First-principles data

RbMo3Te3 [P63/m] by r2SCAN+rVV10 -> quadrupole coupling size (Mo) 3.67 MHz, highest NQR line (Mo) 1.06 MHz, field gradient Vzz (Te) -18.2 ×10²¹ V/m², field gradient's asymmetry (Te) 0.75
Au$_2$Cu$_8$Ge [C2/m] by r²SCAN -> permittivity at 633 nm (ε1) -13, permittivity at 633 nm (ε2) 15